Calculated properties

DFT (PBEsol) predicts that the (001) surface plane of CrAgBaTe₃ (P2₁/m, no. 11) (9.5 Å thick) has a computed band gap of 0.0 eV.
HSE06+D3 predicts that MgBrAt (C2/m) has a computed band gap of 3.5 eV.
HSEsol gives PdRu₆Nb₅ (Immm, no. 71) a computed band gap of 0.0 eV.
hybrid DFT (HSE06) predicts that Ca₄GeS₅ (I4, no. 79) has a computed band gap of 2.9 eV.
DFT (r2SCAN) gives K₃Cs₃H₄F₂ (C2, no. 5) a computed band gap of 3.4 eV.
DFT (PBEsol) gives the (112̄0) surface plane of SnAlO₃ (P3̄1m, no. 162) (7.5 Å thick) (remark: doubtful: a missing or small moment may come from starting with too little spin, or none) a computed band gap of 0.0 eV.
hybrid DFT (HSE06) gives Ti₃Se (Cmcm, no. 63) a computed band gap of 0.0 eV.
r2SCAN+rVV10 gives the (110) surface of Ag2HgGeSe2Te2 (Fmm2) (9.2 Å film) a computed band gap of 1.1 eV.
HISS predicts that AlNi₄Fe₃ (I4/mmm, no. 139) has a computed band gap of 0.0 eV.
hybrid DFT (HSE06) gives the (110) surface plane of CuPdHf₂ (P4/mmm, no. 123) (4.6 Å thick) a computed band gap of 0.0 eV.
DFT (LDA) predicts that the (101) surface plane of Al₂Cu₂Ag (P4/mbm, no. 127) (10.3 Å thick) has a computed band gap of 0.0 eV.
HISS gives a (100)-oriented slab of SnPd₂Ca (approximately 8 Å thick, indexed in the ordered unit cell, with Pb on the outermost Sn sites) a computed band gap of 0.0 eV.